DFT results

one Sn atom on a free-standing trigonal-prismatic (1H) MoTe2 monolayer missing one Te atom from its upper face, at the transition state for passing through / r2SCAN+rVV10 / height relative to the layer mid-plane (negative below): -2.05 Å / Bader partial charge of tin: 0.39 e / Hirshfeld magnetic moment of Sn: 0.00 μ_B / net magnetic moment (spin): 0.0 μ_B / closest Sn–Te distance: 2.66 Å / closest Sn–Mo distance: 2.69 Å
one strontium atom on an unsupported hexagonal BN monolayer with a 21.8° tilt boundary of five- and seven-membered rings, with N-N bonds, where it lands from below / r2SCAN+rVV10 (remark: this method missed its lab check) / height relative to the layer mid-plane (negative below): -2.20 Å